Crystal, Symmetry, Case, Functional, Result
GeSi5N8, "Pm, monoclinic", "S incorporated on the N sublattice (S_N) (site 6 of 8), 1 out of 24", PBE, unit cell dimension a 7.685 Å; b-axis length 3.021 Å; c lattice constant 7.755 Å; mean dopant-site bond length (CN = 3) 2.142 Å; volume change per atom 2.765 %
NbMoTe4, "P-6m2, hexagonal", -, rev-vdW-DF2, unit cell dimension a 3.604 Å
Ti2La2O7 pyrochlore, -, "Al incorporated on the Ti sublattice (Al_Ti), 1 out of 8", PBEsol, unit cell dimension a 10.36 Å; mean dopant-site bond length (CN = 6) 1.963 Å; volume change per atom -0.356 %
CoRh2O4, I41/amd, "Sb substituting for Co, 1 in 4", PBEsol, unit cell dimension a 6.044 Å; c lattice constant 8.556 Å; mean dopant-site bond length (CN = 4) 2.133 Å; volume change per atom 4.422 %
TaNb3C3, R3m, under +1.5% of biaxial strain in the (0001) plane (on the ordered crystal's own axes), PBE, unit cell dimension a 3.187 Å; c lattice constant 30.46 Å
W3MoSe8, P-6m2, "Fe substituting for W (site 2 of 2), 1 in 9", rev-vdW-DF2, unit cell dimension a 3.300 Å; c lattice constant 26.06 Å; mean dopant-site bond length (CN = 6) 2.454 Å; volume change per atom -0.512 %
Si-XII, -, "As at a substitutional site (As_Si) (site 2 of 2), 1 out of 32", r2SCAN, unit cell dimension a 9.448 Å; c lattice constant 5.666 Å; mean dopant-site bond length (CN = 4) 2.461 Å; volume change per atom 0.543 %
Al5InAs6, "P1, triclinic", -, r2SCAN, unit cell dimension a 4.051 Å; b-axis length 6.666 Å; c lattice constant 10.73 Å
PdAu, R-3m, -, LDA, unit cell dimension a 2.800 Å; c lattice constant 13.61 Å; density ρ 16.35 g/cm3; mean distance to the closest neighbouring atom 2.786 Å; shortest interatomic distance 2.786 Å
Cd2HgS2Se, P3m1, -, PBE, unit cell dimension a 4.272 Å; c lattice constant 10.48 Å
Al4Sr, "I4/mmm, tetragonal", "Na incorporated on the Sr sublattice (Na_Sr), 1 out of 5", PBEsol, unit cell dimension a 4.376 Å; c lattice constant 11.32 Å; mean dopant-site bond length (CN = 16) 3.461 Å; volume change per atom -0.757 %
Mo2Zr2C3Si, "P63mc, hexagonal", "Al incorporated on the Si sublattice (Al_Si), dopant: Al, 25%", r2SCAN, unit cell dimension a 3.196 Å; c lattice constant 23.48 Å; mean dopant-site bond length (CN = 6) 2.903 Å; volume change per atom 0.770 %